Calculated properties

- SrZrAs2O8 (C2/m): hybrid DFT (HSE06) lattice constant a 8.579 Å, lattice constant b 5.595 Å, lattice constant c 7.624 Å, density 4.145 g/cm³, β of the conventional cell 91.25 °
- MgAgBi (P4/nmm): DFT (r2SCAN) lattice constant a 4.525 Å, lattice constant c 6.920 Å, density 7.996 g/cm³, mean distance to the nearest neighbour 2.974 Å, mean distance from Bi to its 9 nearest neighbours 3.102 Å